{"compound": "TaTiN2", "space_group": "Cmc21", "method": "DFT-PBEsol", "mean atomic volume [A^3/atom]": 10.1}
{"compound": "HgMg3S2Te2", "space_group": "P3m1, No. 156", "method": "WC", "conduction-band effective mass [mₑ]": 0.15}
{"compound": "BiCoTe", "space_group": "Pmn21, No. 31", "method": "DFT-HSE06", "lowest optical-branch frequency at the BZ center (negative for an imaginary mode) [cm-1]": 85.60}
{"compound": "AlGaPSb", "space_group": "Pmm2, No. 25", "method": "DFT-r2SCAN", "E_f [eV atom⁻¹]": -0.36}